compound & case & theory & remark & result \\
\hline
amorphous Al$_2$O$_3$ film surface with an areal OH density of 7.2/nm² & reaction O-H* + MoCp2H2 → O-MoH2(C5H5)* + CpH (MoCp2H2 = bis(cyclopentadienyl)dihydridomolybdenum) at a full inhibitor layer of bis(dimethylamino)dimethylsilane (bound by SiMe2(NMe2)2 + H* → SiC4H12N* + C2H7N; 1.8 per nm²), less one molecule per cell,, 1.11 nm² supercell & optB88-vdW//r²SCAN+rVV10 & not checked against measurements; one patch of a glass that a learned potential made; the slab has a lower form & ΔE$_{TS}$ (vs. separated reactants) 0.59 eV; surface reaction barrier starting from the adsorbed state 1.88 eV; change in transition-state energy on inhibition, inhibited minus uninhibited, most favourable site on each surface 0.27 eV; reaction energy from the separated reactants to the adsorbed products -0.06 eV; reaction energy to the fully separated products, referenced to the separated reactants 0.49 eV \\
bare noncrystalline HfO$_2$ & reaction Hf(NMe2)4 → Hf(NMe2)3* + NMe2* (Hf(NMe2)4 = tetrakis(dimethylamido)hafnium), 1.19 nm² supercell & ωB97M-V//r²SCAN+rVV10 & r2SCAN+rVV10 missed its lab check on barriers; one patch of a glass that a learned potential made; other bonds change too & ΔE$_{TS}$ (vs. separated reactants) -3.78 eV \\
amorphous TiO$_2$ film surface with an areal OH density of 4.1/nm² & reaction [C4H9O3P]H* + MoCl5 → [C4H9O3P]MoCl4* + HCl at a full inhibitor layer of butylphosphonic acid (bound by BuPO3H2 + OH* → PC4H10O3* + H2O; 3.4 per nm²), less one molecule per cell,, 1.46 nm² supercell & HSE06-D3(BJ)//r²SCAN+rVV10 & not checked against measurements; from a constrained structure, not a true saddle; one patch of a glass that a learned potential made; the products lie above the transition state; the reference layer relaxed to a lower form & ΔE$_{TS}$ (vs. separated reactants) -0.68 eV \\
clean Ru(0001) surface & reaction AlMe3 → C3H8Al* + H* (by C-H scission; AlMe3 = trimethylaluminium) at a full inhibitor layer of acetic acid (bound by AcOH → C2H3O2* + ½ H2; 7.6 per nm²), less one molecule per cell,, 1.57 nm² supercell & optB88-vdW//r²SCAN+rVV10 & not checked against measurements; an unconfirmed saddle; the inhibitors move aside, over an unknown barrier & ΔE$_{TS}$ (vs. separated reactants) -0.14 eV; surface reaction barrier starting from the adsorbed state 0.61 eV; change in transition-state energy on inhibition, inhibited minus uninhibited, most favourable site on each surface 0.96 eV \\